With HSE06 hybrid DFT, we obtain for Mn on Hf's site in monoclinic HfO2 [P21/c] (net spin 3 μB at charge 0 and 4 μB at charge -1) an acceptor level (0/-) above Ev of 1.93 eV and an acceptor level (0/-) below Ec of 3.79 eV.